DFT results

Compound & Symmetry & Case & Functional & Remark & Result \\
\hline
Ga$_7$Te$_{10}$ & R32 & Si$_{\mathrm{Te}}$ (site 5 of 5), site fraction 1/20 & RS-DDH & - & theoretical largest gap near E$_F$ 1.193 eV; theoretical ε(lowest unoccupied) − ε(highest occupied) 1.193 eV \\
Sr4TiCoO8 & Cmmm & S substituting for O (next to 1 Co), 1 in 16 & DFT-HSE06 & - & energy of substitution 2.3 eV \\
CuGa$_5$O$_8$ & F$\bar{4}$3m & neutral H$_{\mathrm{i}}$, calculated in a cell of 28 atoms & DFT-r2SCAN & - & DOS within ~0.4 eV of E$_F$ 0.050 states/eV per atom; total magnetic moment per cell 0.000 μ_B; largest single-site spin moment (m$_{max}$) 0.000 μ_B \\
Li6Ce2Bi3As & Cm & - & DFT-r2SCAN & doubtful: it includes the strain energy of another functional's geometry & mixing enthalpy with respect to P$\bar{3}$m1 Li$_3$CeAs$_2$ and P$\bar{3}$m1 Li$_3$CeBi$_2$ 19.32 meV atom⁻¹ \\
MgV$_4$AlC$_2$ & P$\bar{6}$m2 & Ge$_{\mathrm{Al}}$, site fraction 1/4 & DFT-HSE06 & - & energy of substitution 0.1 eV \\
(11$\bar{2}$0)-oriented Hf$_2$Ta$_2$CN$_3$ surface & P$\bar{3}$m1 & 6.1-Å-thick slab & DFT-r2SCAN & - & work function φ 4.2 eV \\
LuBiO3 & Pnma & - & GAM & doubtful: it includes the strain energy of another functional's geometry & enthalpy of formation -2.1 eV per atom \\
Sc$_3$RhCu$_2$ & - & (10$\bar{1}$0)-oriented film, t$_{film}$ ≈ 8 Å, surface ∥ parent {211}_cubic, outermost Cu → Ag & HISS+SOC & - & theoretical energy gap 0.0 eV \\
Heusler FeCo$_2$Ga & - & Au$_{\mathrm{Fe}}$, site fraction 1/8 & DFT-PBEsol & doubtful & total magnetic moment per cell 37.34 μ_B \\
Sc$_3$SbSe$_2$ & C2/c & S$_{\mathrm{Se}}$ (site 1 of 2), site fraction 1/12 & PET-OMat-S (machine-learned potential) & - & energy of substitution -0.5 eV \\
(110)-oriented LaTa$_2$Ru$_3$ surface & P4/mmm & 6.6-Å-thick slab & r²SCAN+SOC & - & DOS within ~0.2 eV of E$_F$ 1.085 states/eV per atom \\
PdAg$_4$Sn & - & (100)-oriented film, ≈9-Å-thick layer with the outermost Ag substituted by Cu, indices in the ordered crystal's lattice basis & DFT-PBEsol & - & ⟨d$_{NN}$⟩ 2.604 angstrom; geometric thickness (center to center of the outermost atoms) 5.578 angstrom; shortest interatomic distance between a substituted site and the remainder of the film 2.557 angstrom \\
(100)-oriented YbAu$_2$Si$_2$ surface & I4/mmm & 4.3-Å-thick slab & MACE-MPA-0 (machine-learned potential) & - & γ$_{surf}$ 0.8 J/m2 \\
V$_2$Fe$_5$ & I4/mmm & - & MACE-MPA-0 (machine-learned potential) & - & average volume per atom 12 Å3/atom \\
1T-TaS2 & P-3m1 & Cr substituting for Ta, 25% Cr & DFT-r2SCAN & - & DOS within ~0.4 eV of E$_F$ 0.331 states/eV per atom; electron spin polarization in an energy window around E$_F$ 0.66 %; total magnetic moment per cell 2.701 μ_B; largest single-site spin moment (m$_{max}$) 2.732 μ_B \\
Fe$_5$Pt & R$\bar{3}$m & - & DFT-PBEsol & not the ground state & average volume per atom 14 Å3/atom \\
(001)-oriented ordered Sn$_{0.5}$Ge$_{0.25}$Si$_{0.25}$ surface & P2$_1$/m & slab thickness 7.0 Å, H-passivated & DFT-HSE06 & - & EA 3.6 eV \\
PbRu2O6 & P-31m & neutral Pb-on-Ru antisite, 27-atom cell & r²SCAN+rVV10 & doubtful: the moment doesn't fit the electron count, so bands are partly filled on this k-mesh & total magnetic moment per cell 2.148 μ_B; largest single-site spin moment (m$_{max}$) 1.442 μ_B \\
Nb$_6$SnS$_8$ & P$\bar{3}$ & I$_{\mathrm{S}}$ (6-fold site), site fraction 1/16 & DFT-r2SCAN & - & energy of substitution 3.6 eV \\
Ba$_2$Ga$_3$Si & P$\bar{6}$m2 & - & DFT-PBEsol & without LO-TO splitting & maximum zone-center phonon frequency (no LO-TO splitting) 317 cm-1 \\
Sc$_2$InAl$_5$N$_8$ & Pm & neutral V$_{\mathrm{N}}$ (site 4 of 8), calculated in a cell of 32 atoms & DFT-HSE06 & doubtful: the run may have ended in a false, metastable or unconverged electronic or spin state & theoretical largest gap near E$_F$ 1.881 eV; theoretical ε(lowest unoccupied) − ε(highest occupied) 0.000 eV; total magnetic moment per cell 0.000 μ_B; largest single-site spin moment (m$_{max}$) 0.000 μ_B \\
Ca$_2$RhPt$_3$ & R$\bar{3}$m & neutral O$_{\mathrm{i}}$, relative to the pure elements, supercell of 24 atoms & DFT-HSE06 & doubtful: it includes the strain energy of another functional's geometry & defect formation energy -0.4 eV \\
La$_4$CoSb$_2$ & Cmmm & - & DFT-PBEsol & - & enthalpy of formation -0.7 eV per atom \\
CrSeI & Pmmn & sheet, 1 layer & r²SCAN+rVV10+SOC & - & EA 5.4 eV \\